DFT results

a free-standing (111) film of 4 cation layers cut from non-polar orthorhombic (Pbcn) ZrO2 (indexed on a 5.0 × 5.6 × 5.2 Å cell, bare) was studied in r²SCAN+rVV10 (remark: the same calculation in HSE06 missed its lab check; the Pbcn crystal isn't quite a minimum; it may have no barrier to the lower form; only metastable; the k-mesh can miss a band edge), where its ionisation energy (from the bulk band edge, mean of both faces) equals 7.53 eV.

Within r²SCAN+rVV10, an isolated slab with 8 metal-atom layers built from bulk ferroelectric Pca21 HfO2 in the (101) orientation (polar axis c, at -1.5% biaxial strain, bare, faces named by its polarization as cut) (remark: not checked against measurements; the film left that phase as it relaxed, and what it became depends on the search; the k-mesh can miss a band edge) is found to have an ionisation energy (polarization's positive face) of 6.91 eV, an ionisation energy (polarization's negative face) of 6.90 eV, an electron affinity (polarization's positive face) of 2.57 eV, an electron affinity (polarization's negative face) of 2.57 eV and a computed band gap (counting any surface states) of 4.34 eV.

Within one-shot HSE06 on r²SCAN+rVV10 orbitals and geometries, a free-standing (100) film of 6 cation layers cut from antipolar orthorhombic (Pbca) Hf0.5Zr0.5O2 (indexed on a 10.0 × 5.2 × 5.1 Å cell, Hf and Zr in alternate planes, bare) (remark: this method missed its lab check; the k-mesh can miss a band edge) is found to have an ionisation energy (from the bulk band edge, mean of both faces) of 8.60 eV.